DFT results

When a Sc<sub>Hf</sub>-Zr<sub>Hf</sub> pair in baddeleyite-type HfO<sub>2</sub> (charge +1, spin 1, about C1 symmetry, nucleus: Hf with 7 O at 2.04 to 2.24 Å, 2.16 Å from the atom with the most spin) is calculated with HSE (remark: the isotropic part lacks core polarization), the principal ¹⁷⁷Hf hyperfine value (smallest in size) is -8.42 MHz, the principal ¹⁷⁷Hf hyperfine value (middle in size) is -8.64 MHz and the principal ¹⁷⁷Hf hyperfine value (largest in size) is -9.75 MHz.
When an Al<sub>Si</sub>-H<sub>i</sub> pair in zircon-type HfSiO<sub>4</sub> (charge -1, spin 1/2, about C1 symmetry, nucleus: Hf with 8 O at 2.11 to 2.27 Å, 4.17 Å from the atom with the most spin) is calculated with HSE (remark: this charge is never the stable one; the isotropic part lacks core polarization), the principal ¹⁷⁷Hf hyperfine value (smallest in size) is 10.7 MHz, the principal ¹⁷⁷Hf hyperfine value (middle in size) is 10.7 MHz and the principal ¹⁷⁷Hf hyperfine value (largest in size) is 13.3 MHz.